Calculated properties

Compound	Space group	Method	Result
Ca₃Au₄Ga₄	Immm	r²SCAN	DOS(E_F) 0.37 per eV per atom
C₇H₈O₂S	P1̄	r²SCAN+rVV10	shear modulus μ 7.5 GPa; modulus of elasticity 19.2 GPa; Poisson's ratio (μ) 0.27; calculated density 1.54 g/cm³; bulk modulus −V(∂P/∂V) 13.2 GPa; elastic anisotropy (universal index) 3.6
NaTl₂CaBr₅	Cmc2₁	r²SCAN+rVV10	number of 6s electrons per thallium atom in filled states 2.0; thallium 6s band centre (filled states only, valence band top at zero) -3.52 eV; number of 6p electrons per thallium atom in filled states 0.8; number of 4p electrons per bromine atom in filled states 5.6; bromine 4p band centre (filled states only, valence band top at zero) -1.76 eV
Yb₂Zn(SO₄)₂(TeO₃)₂	P1̄	r²SCAN	m* of holes at 11° from the a-axis 2.3 m_0; hole effective mass at 4° from [111] 9.5 m_0; hole effective mass at 8° from [011̄] 47 m_0
MnCo₂Al₃	P4/mmm	r²SCAN	volume-specific absorption cross-section σ_abs/V of a small sphere in H₂O (400–700 nm) 18 μm²/μm³; volume-specific absorption cross-section σ_abs/V of a small sphere in H₂O (700–1350 nm) 6.3 μm²/μm³
Na₃Sr₂WO₆	C2/m	r²SCAN+U	site-averaged W spin moment (incl. induced contributions) 1 μ_B
C₄H₁₂BrN	P4/nmm	HSE	calculated E_g 6.13 eV
MgIn₂As₂	P6₃/mmc	r²SCAN	average volume per atom 24.8 Å^3/atom
NbMoS₄	Pm	r²SCAN+rVV10	net spin moment 0.00 Bohr magnetons per atom
ZrRhCuAl	F4̄3m	r²SCAN	Fermi-level DOS projected onto Zr 4d orbitals (per eV per Zr atom) 1.08; Fermi-level DOS projected onto Rh 4d orbitals (per eV per Rh atom) 0.50; Fermi-level DOS projected onto Cu 3d orbitals (per eV per Cu atom) 0.27; Fermi-level DOS projected onto Al 3p orbitals (per eV per Al atom) 0.48
Ca₄Te₃S	P2/c	r²SCAN+rVV10	hole effective mass at 4° from the normal to the ab plane 0.35 m_0; m_h* (∥ b) 0.80 m_0; m* of holes at 4° from the a-axis 0.82 m_0
GdAcV₂O₈	I4̄m2	r²SCAN	mean atoms-in-molecules (AIM) charge on Gd 2.27 e; mean atoms-in-molecules (AIM) charge on Ac 2.37 e; mean atoms-in-molecules (AIM) charge on V 2.26 e; mean atoms-in-molecules (AIM) charge on O -1.15 e